Q: What does r²SCAN shifted to the HSE06 gap give for O$_{3}$OsSr [C2/m]?
A: The computed excess of the optical onset over the energy gap is 0.09 eV, the direct-transition absorption onset at α = 10 × 10⁴ cm⁻¹ is 2.39 eV, the direct contribution to the absorption coefficient at 589 nm is 0.00 per μm and the ideal PCE at 0.5 μm absorber thickness (direct transitions only) is 14.7 %.

Task: estimate the r²SCAN+rVV10 shifted to the HSE06 gap result for Ba8SrSb6 [R-3].
Answer: computed excess of the optical onset over the energy gap 0.58 eV, direct-transition absorption onset at α = 10 × 10⁴ cm⁻¹ 1.62 eV, direct contribution to the absorption coefficient at 589 nm 15 per μm and ideal PCE at 0.5 μm absorber thickness (direct transitions only) 13.6 %

Task: estimate the r²SCAN+rVV10 shifted to the HSE06 gap result for C$_{32}$Cl$_{16}$CuN$_{8}$ [C2/m].
Answer: computed excess of the optical onset over the energy gap 0.15 eV, direct-transition absorption onset at α = 10 × 10⁴ cm⁻¹ 1.39 eV, direct contribution to the absorption coefficient at 589 nm 2.0 per μm and ideal PCE at 0.5 μm absorber thickness (direct transitions only) 25.4 %

Task: estimate the r²SCAN+rVV10 shifted to the HSE06 gap result for Cs$_{3}$GaP$_{2}$ [P2$_{1}$/c].
Answer: computed excess of the optical onset over the energy gap 0.14 eV, direct-transition absorption onset at α = 10 × 10⁴ cm⁻¹ 2.54 eV, direct contribution to the absorption coefficient at 589 nm 1.7 per μm and ideal PCE at 0.5 μm absorber thickness (direct transitions only) 21.9 %

Task: estimate the r²SCAN+rVV10 shifted to the HSE06 gap result for Ba2YInS5 [Cmc21].
Answer: computed excess of the optical onset over the energy gap 0.12 eV, direct-transition absorption onset at α = 10 × 10⁴ cm⁻¹ 3.91 eV, direct contribution to the absorption coefficient at 589 nm 0.00 per μm and ideal PCE at 0.5 μm absorber thickness (direct transitions only) 6.6 %

Q: What does r²SCAN+U shifted to the HSE06 gap give for GaMoO$_{6}$Zr [P4$_{2}$nm]?
A: The computed excess of the optical onset over the energy gap is 0.03 eV, the direct-transition absorption onset at α = 10 × 10⁴ cm⁻¹ is 3.54 eV, the direct contribution to the absorption coefficient at 589 nm is 0.00 per μm and the ideal PCE at 0.5 μm absorber thickness (direct transitions only) is 12.3 %.

Task: estimate the r²SCAN shifted to the HSE06 gap result for Ca$_{2}$P$_{2}$Zn [P6$_{3}$/mmc].
Answer: computed excess of the optical onset over the energy gap 0.46 eV, direct-transition absorption onset at α = 10 × 10⁴ cm⁻¹ 2.03 eV, direct contribution to the absorption coefficient at 589 nm 13 per μm and ideal PCE at 0.5 μm absorber thickness (direct transitions only) 25.0 %

Q: What does r²SCAN+rVV10 shifted to the HSE06 gap give for IIrSe [C2/m]?
A: The computed excess of the optical onset over the energy gap is 0.15 eV, the direct-transition absorption onset at α = 10 × 10⁴ cm⁻¹ is 2.07 eV, the direct contribution to the absorption coefficient at 589 nm is 12 per μm and the ideal PCE at 0.5 μm absorber thickness (direct transitions only) is 25.1 %.